Calculations on the (010) orthorhombic Ge1 Pt2 Si1 surface (Pmc2₁) (6.1 Å slab) with AM05 yield a computed band gap of 0.00 eV.

Calculations on chalcopyrite ZnSnP₂ (I4̄2d) with HSE06@PBE yield a computed band gap of 1.67 eV. Measurements on ZnSnP2 (I-42d) find a band gap of 1.45 eV (chalcopyrite, 300 K, direct, undoped).

Calculations on the (010) orthorhombic Co1 Fe1 surface (Cmmm) (11.9 Å slab) with GGA-PBE yield a computed band gap of 0.00 eV. In experiments on bulk Co1 Fe1 (phase not stated), the band gap is 0 eV (metallic, no gap).

Calculations on an isolated sheet of S2 Sc2 Se1 with HSE yield a computed band gap of 2.22 eV.